Simulation summary

We ran r2SCAN-D4//ωB97X-D3(BJ) on the gas-phase dissociation CoCp(PF3) → Co(PF3) + Cp (remark: not checked against measurements) and found that its energy required to break the bond at T = 0 K is 4.07 eV.
We ran DFT-r2SCAN on Br at a vacancy trap on the Ni sublattice of Ni₃Al intermetallic in Pm-3m (Br coordinated by 8 Ni and 4 Al) (remark: run without spin, though r2SCAN would give the crystal moments) and found that its shortest Br-Ni interatomic distance is 2.51 Å, its shortest Br-Al interatomic distance is 2.71 Å and its Br offset from the closest perfect-lattice Ni position (a vacancy) is 0.00 Å.
We ran LAK on r2SCAN geometries on an H atom (neighbours Zn at 1.69 Å (which has 3 O), In at 2.08 Å (5 O), Zn at 2.16 Å (4 O); nearest O at 2.63 and 2.84 Å) at an O vacancy holding one H (charge +1; as H on metal; the missing O was bonded to 2 In and 2 Zn; nearest metals Zn at 2.0 Å, In at 2.1 Å, Zn at 2.1 Å, In at 2.5 Å and Zn at 2.9 Å) in amorphous ternary oxide containing indium and zinc in a mole ratio of 1 to 2 (remark: such values missed their lab check, which had only other elements; a learned potential made the glass) and found that its ²H quadrupole coupling constant C_Q is 0.042 MHz and its asymmetry η_Q of the quadrupole coupling tensor is 0.31.
We ran ωB97M-V/SMD//B3LYP-D4 on the first activated complex in the rupture of the Sn-O bond of the SnO₂ model cluster Sn(OH)₃-OSn(OH)₃ by the F⁻ anion in aqueous medium (4 further explicit waters, etchant at 1 mol/L, a path on which the metal first binds the new group; at this point: Sn-F forms) and found that its Wiberg bond index (WBI) for the Sn-O bond to the departing group is 0.39, its IAO partial charge of the central Sn is 1.96 e, its IAO atomic charge on the departing O atom is -0.85 e and its forming-bond Sn–F Wiberg index is 0.06.
When a Ga atom (bonded to 4 O; 3.05 Å from the defect) at interstitial H (charge -1; as H on metal; nearest metals Ga at 1.6 Å, Zn at 2.0 Å, Ga at 3.1 Å, Zn at 3.1 Å and Zn at 3.2 Å) in amorphous ternary oxide containing gallium and zinc in a mole ratio of 5 to 1 is calculated with LAK on r2SCAN geometries (remark: such values missed their lab check; a learned potential made the glass; usually not the lowest form at this charge; includes a lasting rearrangement of the glass), the C_Q(⁷¹Ga) is -10.3 MHz.
When a single In adatom on free-standing pristine monolayer h-BN under 2% biaxial tensile strain (adsorption minimum, periodically repeated 72-atom sheet) is calculated with r2SCAN+rVV10, the HOMO energy referenced to vacuum at the atom-bearing face is -2.97 eV and the lowest unoccupied level relative to vacuum on the atom side is -2.40 eV.
We ran DFT-PBEsol on randomly distributed substitutional Zr on Al sites in CuAl₂ intermetallic in I4/mcm (concentration 9% on the aluminum sublattice, 6.2 per 100 sites overall) (remark: many defects may have changed form on relaxing; not fully relaxed) and found that its electronic density of states at the Fermi energy, N(E_F) is 0.35 states/(eV atom).
We ran DFT-HSE06 on Cuᵢ in rhombohedral perovskite LaAlO₃ (remark: a lower state may be missing; this method missed its lab check on levels) and found that its ZPL (e⁻ capture at q = +2) is 3.20 eV, its relaxation energy for electron capture in charge state +2 is 1.29 eV, its mean energy of the phonons coupled to electron capture by a center of charge +2 is 77 meV, its classical activation energy for non-radiative electron capture by a centre of charge +2 is 0.71 eV, its peak emission energy E_em for electron capture at charge +2 (if radiative) is 1.91 eV and its spectral width of the emission at room temperature (e⁻ capture, initial q = +2) is 0.78 eV.
We ran r2SCAN on HSE06 geometries on the Ti_Hf–Zr_Hf pair in monoclinic HfO₂ in P2₁/c (charge -1, spin 1/2, about C1 symmetry, nucleus: Hf with 7 O at 2.04 to 2.29 Å, 3.22 Å from the atom with the most spin) and found that its local spin population from Voronoi analysis is 0.001 electrons.
When a shorted capacitor of tetragonal (P4mm) BaTiO3 (001) between Ru(0001) electrodes (11 cation planes thick, ending in BaO, hcp Ru strained to fit the film, single domain) is calculated with HSE06 band edges on the r2SCAN+rVV10 line-up (remark: this method missed its lab check; an interface reacted), the electron barrier height for polarization directed away from the interface is 0.93 eV, the electron SBH at the interface on the head side of the polarization vector is 1.11 eV, the Schottky barrier for holes Φ_Bp (P away from the contact) is 2.40 eV and the Φ_p (P pointing toward the interface) is 2.22 eV.
We ran ωB97M-V/SMD//B3LYP-D4 on Si cluster model Si(SiH₃)F₂-H undergoing Si-H oxidation by H₂SO₅ in water (+3 explicit H2O, [preassociated etchant] = 1 M, stepwise oxidation) (remark: this method missed its lab check) and found that its Gibbs free energy of activation ΔG‡ at 25 °C for the greatest climb from the reactants or any previously reached minimum is 97.1 kJ mol⁻¹ and its per-bond log10 TST rate (rate in s⁻¹) for 1 M preassociated etchant at T = 25 °C is -4.2.
We ran DFT-r2SCAN on GaSb in F-43m (in uniaxial strain normal to (100), lateral lattice held) and found that its true stress at 36% tensile strain is 13.7 GPa, its true stress at 39% tensile strain is 13.5 GPa and its true stress at 42% tensile strain is 13.1 GPa.